DFT results

- Ho2Cu(SO4)2(TeO3)2 in P-1: r2SCAN and HSE06 strongest infrared line 1188 cm-1, strongest infrared line's intensity 2360 km/mol, total infrared intensity 14498 km/mol, highest polar longitudinal frequency 1252 cm-1
- monoclinic Ti4Cr2Ba2O13 in C2/m: r2SCAN+U and HSE06 strongest infrared line 630 cm-1, strongest infrared line's intensity 2705 km/mol, total infrared intensity 27759 km/mol, highest polar longitudinal frequency 897 cm-1
- monoclinic HfS2 in P2_1/m: DFT-r2SCAN strongest infrared line 232 cm-1, strongest infrared line's intensity 583 km/mol, total infrared intensity 1447 km/mol, highest polar longitudinal frequency 368 cm-1
- tantalite-(Mn) (Ta2MnO6): r2SCAN+U and HSE06 strongest infrared line 242 cm-1, strongest infrared line's intensity 1399 km/mol, total infrared intensity 10015 km/mol, highest polar longitudinal frequency 877 cm-1
- cubic WN2 in Fd-3m: DFT-r2SCAN strongest infrared line 648 cm-1, strongest infrared line's intensity 29085 km/mol, total infrared intensity 29118 km/mol, highest polar longitudinal frequency 1076 cm-1
- Sr3YCr2O8 in P1: r2SCAN+U and HSE06 strongest infrared line 606 cm-1, strongest infrared line's intensity 2130 km/mol, total infrared intensity 15259 km/mol, highest polar longitudinal frequency 797 cm-1
- monoclinic Mg2SrBa3Si4O14 in Cm: DFT-r2SCAN strongest infrared line 974 cm-1, strongest infrared line's intensity 2561 km/mol, total infrared intensity 14233 km/mol, highest polar longitudinal frequency 1059 cm-1
- chalcopyrite InAgS2: DFT-r2SCAN strongest infrared line 273 cm-1, strongest infrared line's intensity 382 km/mol, total infrared intensity 1061 km/mol, highest polar longitudinal frequency 344 cm-1
- Nd3NS3 in Pnma: DFT-r2SCAN strongest infrared line 188 cm-1, strongest infrared line's intensity 1143 km/mol, total infrared intensity 5978 km/mol, highest polar longitudinal frequency 576 cm-1
- monoclinic Al3YO6 in C2/c: DFT-r2SCAN strongest infrared line 738 cm-1, strongest infrared line's intensity 1169 km/mol, total infrared intensity 7517 km/mol, highest polar longitudinal frequency 930 cm-1
- orthorhombic MgSr2AsP in Cmc2_1: r2SCAN+rVV10 and r2SCAN strongest infrared line 320 cm-1, strongest infrared line's intensity 439 km/mol, total infrared intensity 1944 km/mol, highest polar longitudinal frequency 358 cm-1
- cubic ZrMgF6: DFT-r2SCAN strongest infrared line 532 cm-1, strongest infrared line's intensity 1936 km/mol, total infrared intensity 2906 km/mol, highest polar longitudinal frequency 665 cm-1